Calculated properties

Crystal & Space group & System & Method & Remark & Result \\
\hline
elementary step MoO₂Cl₂* + * → MoOCl₂* + O* on Mo₅Si₃(110) with Si termination & - & - & r2SCAN+rVV10//rev-vdW-DF2 & the same calculation in rev-vdW-DF2 missed its lab check; the saddle has no imaginary mode on a rigid slab; the barrier may be too low, as DFT didn't follow the whole path; it probably has a faster way to split & E_TS − E_IS, with the adsorbed reactant as initial state 0.26 eV; E_TS relative to the gas-phase reactant -2.76 eV \\
SiH₃Cl/Rh(111), clean surface & - & coverage 1.01 per nm², reacted: split into SiCl (on Rh) and 3 × H (on Rh), 3 Si-H bonds opened & vdW-DF2 & - & minimum Si-Rh distance between adsorbate Si and surface Rh 2.32 Å \\
an O vacancy with added NH near the interface of amorphous SiO2 on amorphous InGaZnO4 & - & 5.6 Å into the amorphous SiO2 from interface 1 & DFT (r2SCAN) & one site in one model; this method missed its lab check & relaxed N-H bond length, charge +1 1.020 Å; harmonic N-H stretch wavenumber, charge state +1 3487 cm^-1; anharmonically corrected N-H stretching frequency, q = +1 3348 cm^-1; harmonic N–D stretching frequency, charge state +1 2548 cm^-1; anharmonic N-D LVM wavenumber, q = +1 2473 cm^-1 \\
C₂H₄ adsorbed on the Ru (101̄5) facet & - & - & RPBE//rev-vdW-DF2 & the same calculation in rev-vdW-DF2 missed its lab check on binding energies & harmonic Gibbs free energy of adsorption at 10 Pa and 200 °C 0.09 eV; harmonic Gibbs free energy of adsorption at 10 Pa and 300 °C 0.33 eV; harmonic Gibbs free energy of adsorption at 10 Pa and 400 °C 0.57 eV \\
gas-phase dissociative ionization e⁻ + Al(iBu)3 → Al(iBu)2⁺ + iBu + 2 e⁻ & - & - & r2SCAN-D4//ωB97X-D3(BJ) & not checked against measurements & thermochemical onset at 0 K 8.73 eV \\
the aqueous half-reaction [SnF3(H2O)3]⁺ + 2 e⁻ ⇌ [SnF3]⁻ + 3 H2O & - & - & r2SCAN-D4/SMD//B3LYP-D4 with 12 explicit outer waters & the method's mean absolute error on like measurements is 0.30 V & standard half-cell reduction potential versus SHE 0.02 V \\
a-In-Ga-O (cation ratio In:Ga = 1:5) & - & Ga atom (neighbours O at 1.90, 1.92, 1.94, 1.95 and 2.02 Å; H at 2.07 Å; nearest metal Ga at 2.90 Å; 2.07 Å from the defect) at interstitial H (charge 0; as H on metal; nearest metals Ga at 2.1 Å, Ga at 2.1 Å, Ga at 2.6 Å, Ga at 3.0 Å and Ga at 3.1 Å) & LAK on r2SCAN geometries & a learned potential made the glass; the isotropic part lacks core polarization; this form is never the stable one in HSE06 & ⁶⁹Ga isotropic hyperfine coupling constant -129 MHz; principal hyperfine parameter A_ii(⁶⁹Ga), smallest by absolute value -114 MHz; intermediate-magnitude ⁶⁹Ga A-tensor principal component -136 MHz; principal ⁶⁹Ga hyperfine coupling constant of largest magnitude -138 MHz \\
a-SiO₂ with 4.1 OH/nm² & - & etch step (*O)2Si(OH)2 + H2O(g) → (*O)Si(OH)3 + *OH (H2O breaking the Si-O back bond, with a neighbouring group of the surface as the proton's relay), starting geometry around one Si atom: Si-O bonds of 1.60, 1.63, 1.64 and 1.64 Å, in a cell of 1.45 nm² & RPBE//r2SCAN+rVV10 & r2SCAN+rVV10 missed its lab check on barriers; a higher saddle may lie on the way; one patch of a glass that a learned potential made; one site of one small amorphous model; the surface is metastable, as it has a lower form & ΔE‡ relative to the adsorbed state 2.42 eV; TS energy relative to separated reactants 2.07 eV; transition-state energy relative to the final state, E_TS − E_FS 1.81 eV \\
a-HfO₂ (6.7 OH/nm²) & - & reaction O-[C5H13O2Si]* + MoO2Cl2 → O-MoOCl2(O[C5H13O2Si])* at a full inhibitor layer of trimethoxy(propyl)silane (bound by Si(nPr)(OMe)3 + H* → SiC5H13O2* + CH4O; 2.5 per nm²), 1.19 nm² periodic slab model & optB88-vdW//r2SCAN+rVV10 & not checked against measurements; one patch of a glass that a learned potential made & energy of the adsorbed products relative to the separated reactants -0.31 eV \\
AlN, layered hexagonal, buckling suppressed by constraint, cation-site dopants Mg (16.7%) and Si (16.7%) & - & relaxed lattice parameters and positions (zero stress), one Al₃₂Mg₈Si₈N₄₈ SQS, no configurational averaging & DFT (r2SCAN) & not checked against measurements & ΔE relative to wurtzite 252.4 meV per formula unit \\
amorphous In-Ga-Zn oxide (In:Ga:Zn = 4:1:1) & - & O atom (bonded to 2 In and 2 Zn; 2.95 Å from the defect) at an O vacancy holding one H (charge +1; as H on metal; the missing O was bonded to 4 In; nearest metals In at 2.0 Å, In at 2.3 Å, In at 2.6 Å, In at 2.6 Å and In at 3.5 Å) & DFT (r2SCAN) & such values missed their lab check; a learned potential made the glass; the sign means little, as η is near 1 & ¹⁷O quadrupolar coupling constant C_Q -3.31 MHz; asymmetry parameter of the nuclear quadrupole interaction 0.90 \\
rhombohedral Al5 Mo1 & R3̄c & (112̄0) surface orientation, [11̄00] transport direction, no grain boundaries, purely diffuse surface scattering & r2SCAN + a Boltzmann size-effect model & not checked against measurements; its bulk resistivity comes from a calculation that missed its lab check & thin-film resistivity at 295 K and 5 nm thickness 40.7 μΩ cm; thin-film resistivity at 295 K and 10 nm thickness 31.1 μΩ cm; thin-film resistivity at 295 K and 20 nm thickness 25.8 μΩ cm \\